Computed values

fluorinated monoclinic HfO2(-111) with 18.3 × 10¹⁴ F atoms/cm², one impact of a neutral 25 eV Cl atom, perpendicular incidence, path 1.14 Å from F lying 1.0 Å above the top and 1.30 Å from Hf lying 0.5 Å below the top, slab temperature 0 K by RPBE on r2SCAN geometries (remark: not checked against measurements; one trajectory, not a mean; too near zero to tell its sign) => post-impact energy of the relaxed slab and all species leaving it, kinetic energy excluded, with respect to the original slab and the isolated projectile -0.20 eV
bare Si(100)-p(2×2) surface with asymmetric dimers, one impact of a neutral 50 eV Kr atom, incident perpendicular to a 0 K slab, targeted 0.1 Å from the uppermost Si atom, undeflected path passing 0.10 Å from a top Si atom and 1.82 Å from one 1.4 Å below the top by RPBE on r2SCAN geometries (remark: not checked against measurements; the slab is thin for this impact; not converged with the k-mesh; one trajectory, not a mean) => ΔE_final of the relaxed Kr-holding slab and everything that left it, at rest, relative to the untouched slab plus free Kr 11.91 eV